[r2SCAN] Sr2CaBiO6 in R-3: ⟨V_Bader⟩(Sr) = 17.6 Å3, ⟨V_Bader⟩(Ca) = 11.2 Å3, ⟨V_Bader⟩(Bi) = 12.0 Å3, ⟨V_Bader⟩(O) = 15.6 Å3
[r2SCAN] Ba-Ag-Ga compound BaAgGa11 in C2/m, #12: ⟨V_Bader⟩(Ba) = 26.5 Å3, ⟨V_Bader⟩(Ag) = 19.2 Å3, ⟨V_Bader⟩(Ga) = 19.3 Å3
[r²SCAN+U+rVV10] V2OF7 in Pc, #7: ⟨V_Bader⟩(V) = 6.4 Å3, ⟨V_Bader⟩(O) = 12.9 Å3, ⟨V_Bader⟩(F) = 12.7 Å3
[r2SCAN] Ni-Pt compound Ni2Pt in Cmcm, #63: ⟨V_Bader⟩(Ni) = 10.2 Å3, ⟨V_Bader⟩(Pt) = 16.5 Å3
[r2SCAN] zirconium iridium platinum silicide Zr2Ir3PtSi4 in P-4m2, #115: ⟨V_Bader⟩(Zr) = 14.1 Å3, ⟨V_Bader⟩(Ir) = 24.0 Å3, ⟨V_Bader⟩(Pt) = 20.3 Å3, ⟨V_Bader⟩(Si) = 9.3 Å3
[r2SCAN] Ta-Nb-Os compound Ta3NbOs2 in Cmmm, #65: ⟨V_Bader⟩(Ta) = 14.0 Å3, ⟨V_Bader⟩(Nb) = 15.2 Å3, ⟨V_Bader⟩(Os) = 20.7 Å3
[r2SCAN] silver bismuth molybdenum oxide AgBiMo2O8 in I-4m2, #119: ⟨V_Bader⟩(Ag) = 17.4 Å3, ⟨V_Bader⟩(Bi) = 16.7 Å3, ⟨V_Bader⟩(Mo) = 11.0 Å3, ⟨V_Bader⟩(O) = 16.0 Å3
[r2SCAN] Mo-Ni-Rh compound MoNi4Rh in F-43m, #216: ⟨V_Bader⟩(Mo) = 13.5 Å3, ⟨V_Bader⟩(Ni) = 10.3 Å3, ⟨V_Bader⟩(Rh) = 15.3 Å3